Task: estimate the DFT-PBEsol result for NpS [Pm-3m].
Answer: mean density of states in a window of roughly ±0.2 eV centred on EF 2.320 states/eV per atom, average Fermi velocity 1.698 10⁵ m/s, spin polarization near the Fermi level 83.29 %, G_Hill 53.86 GPa, E_VRH 138.8 GPa and elastic modulus C11 185.5 GPa

Task: estimate the rev-vdW-DF2 result for WV2S4Se2 [P3m1].
Answer: mean density of states in a window of roughly ±0.2 eV centred on EF 0.468 states/eV per atom, spin polarization near the Fermi level -41.30 % and largest atomic spin magnetic moment 0.726 μB

Q: What does DFT-PBEsol give for Ge2PbC2 [Ima2, orthorhombic]?
A: The mean density of states in a window of roughly ±0.2 eV centred on EF is 0.341 states/eV per atom.

Task: estimate the DFT-PBEsol result for tantalum cobalt silicide (Ta5CoSi2) [P-4m2, tetragonal] (at the lattice parameters of V5CoSi2).
Answer: mean density of states in a window of roughly ±0.2 eV centred on EF 0.486 states/eV per atom, G_Hill 197.0 GPa, E_VRH 525.3 GPa, elastic modulus C11 928.6 GPa, elastic modulus C12 340.8 GPa and elastic modulus C13 318.9 GPa